Computed values

compound; space group; method; result
triclinic AgBi2NpO8; P-1; r2SCAN; "nearest-neighbour Np–O distance 1.87 Å; nearest-neighbour Ag–O distance 2.01 Å; nearest-neighbour Bi–O distance 2.16 Å"
monoclinic Co3OF5; Cm; r2SCAN+U; "effective hole mass along a direction tilted 4° from the normal to the b–c plane 11 m0; effective hole mass parallel to b 23 m0; hole effective mass at 4° from the c axis 28 m0"
orthorhombic Nb3NiB7; Cmcm; r2SCAN; formation energy from the elements -0.60 eV atom⁻¹
trigonal Cr5Se6S2; P-3m1; r2SCAN; total magnetic moment per atom 0.62 μB/atom
Y2BC; C2/m; r2SCAN+rVV10; calculated E_g 0.00 eV
monoclinic SrLaMnFeO6; Cm; r2SCAN+U; "effective hole mass parallel to b 0.61 m0; hole effective mass at 3° from the c axis 0.63 m0; effective hole mass along a direction tilted 3° from the normal to the b–c plane 1.4 m0"
tetragonal Pd4Zn2InSn; P4/mmm; r2SCAN; "C11 207 GPa; C12 91.5 GPa; C13 138 GPa; C33 161 GPa; C44 54.4 GPa; C66 9.3 GPa"
hexagonal YZnGe; P63/mmc; r2SCAN; "bare intraband plasma frequency ħω_p 2.69 eV; lowest bare plasma energy over all polarisations 2.12 eV; ħω of the lowest plasmon 14.75 eV; solar absorptance of an opaque sample 49 %; T_vis of a 10 nm film 21 %; spectral extent of optical hyperbolicity 0.06 eV"
monoclinic C14H8Cu2N14; P21/c; r2SCAN+rVV10; "mean Cu Bader volume 10.0 Å^3; mean C Bader volume 8.1 Å^3; mean N Bader volume 17.7 Å^3; mean H Bader volume 6.3 Å^3"
orthorhombic Sr11Zn4In9; Cmmm; r2SCAN; "Zn 3d PDOS per atom integrated over occupied states 10; E_F-referenced center of mass of the occupied Zn 3d partial DOS -7.44 eV; In 5s PDOS per atom integrated over occupied states 1.6; E_F-referenced center of mass of the occupied In 5s partial DOS -5.12 eV; In 5p PDOS per atom integrated over occupied states 2.9; E_F-referenced center of mass of the occupied In 5p partial DOS -1.38 eV"
orthorhombic Ca2Rh2Sn; Immm; r2SCAN; "imaginary part of the dielectric constant due to interband transitions at 0.5 eV 33; imaginary part of the dielectric constant due to interband transitions at 0.75 eV 23; imaginary part of the dielectric constant due to interband transitions at 1 eV 15; imaginary part of the dielectric constant due to interband transitions at 1.25 eV 15; imaginary part of the dielectric constant due to interband transitions at 1.5 eV 13; imaginary part of the dielectric constant due to interband transitions at 2 eV 12"
Pd5GaAs; P4/mmm; r2SCAN; K_0 169 GPa
monoclinic ZnBeS2; Cm; r2SCAN shifted to the HSE06 gap; "threshold energy for direct absorption of 1 per micrometer 4.72 eV; calculated absorption onset relative to the band gap 0.23 eV; threshold energy for direct absorption of 10 per micrometer 5.52 eV; direct optical absorption coefficient α at λ = 589 nm 0.00 per μm; ideal PCE at 0.5 μm absorber thickness (direct transitions only) 0.0 %"
rhombohedral Y2IrTe; R3m; r2SCAN+rVV10; "T_vis of a 10 nm film 38 %; spectral extent of optical hyperbolicity 0.00 eV; mean imaginary dielectric constant ε₂ due to interband transitions at wavelengths of 800 to 2500 nm 7.5"
triclinic NaI·2H2O; P-1; r2SCAN+rVV10; "C45 -0.1 GPa; C46 -1.8 GPa; C56 -1.9 GPa"
monoclinic Cs2VOF4·H2O; C2/c; r2SCAN+U; total magnetic moment per atom 0.09 μB/atom